According to SCAN, CsKTeSe in P3m1, No. 156 (+2.4% uniaxial strain along [11-20]) has a hole effective mass (harmonic mean over directions) of 1.827 m₀.
At the MS-PBEl level, carbon diselenide (CSe2) in Pa-3, No. 205 (at 1.5 GPa) shows a hole effective mass (harmonic mean over directions) of 0.936 m₀.
At the GGA-PBEsol level, Cd3Be5S4Se4 in P3m1, No. 156 shows a hole effective mass (harmonic mean over directions) of 0.365 m₀.
At the r²SCAN level, monoclinic silver(I) carbonate (-0.75% uniaxial strain along [100]) (remark: doubtful) shows a hole effective mass (harmonic mean over directions) of 1.138 m₀.